Calculated properties

ZnNi(CN)4 (zinc tetracyanonickelate) (Cmcm), no spin
functional: DFT (r2SCAN)
density: 2.28 g/cm³
cohesive energy: 5.35 eV/atom

KPO3 (potassium metaphosphate) (Pnma)
functional: DFT (r2SCAN)
density: 2.43 g/cm³
energy above competing phases: 13 meV/atom
cohesive energy: 4.99 eV/atom
observed: KPO3 (phase not stated): density 2.39 g/cm³

NaSr3N (P63/mmc)
functional: r2SCAN+rVV10
density: 2.74 g/cm³
energy above competing phases: 9 meV/atom
cohesive energy: 2.78 eV/atom
states at Fermi level: 0.54 per eV per atom

BaPr2ZnS5 (I4/mcm)
functional: DFT (r2SCAN)
density: 4.97 g/cm³
energy above competing phases: 5 meV/atom

Sr2In5Al (P4/mmm)
functional: DFT (r2SCAN)
density: 5.93 g/cm³
energy above competing phases: 173 meV/atom
cohesive energy: 2.70 eV/atom
states at Fermi level: 0.41 per eV per atom

BaMg2CoH8 (Pmmm)
functional: DFT (r2SCAN)
density: 3.25 g/cm³
energy above competing phases: 34 meV/atom
cohesive energy: 2.77 eV/atom
states at Fermi level: 0.15 per eV per atom

BiSnTe (P4/nmm)
functional: r2SCAN+rVV10
density: 7.87 g/cm³
energy above competing phases: 68 meV/atom
cohesive energy: 2.96 eV/atom
states at Fermi level: 0.34 per eV per atom

LaNiAsH2 (P-6m2)
functional: DFT (r2SCAN)
density: 6.83 g/cm³
energy above competing phases: 20 meV/atom
cohesive energy: 4.01 eV/atom
states at Fermi level: 0.14 per eV per atom